First-principles data

formula	symmetry	functional	result
VWAs8	C2	r2SCAN	mean interatomic distance between tungsten and its 6 nearest neighbouring atoms 2.532 Å; mean interatomic distance between vanadium and its 6 nearest neighbouring atoms 2.492 Å
Mg4MoW3N8	Imm2	r2SCAN	mean interatomic distance between tungsten and its 6 nearest neighbouring atoms 2.124 Å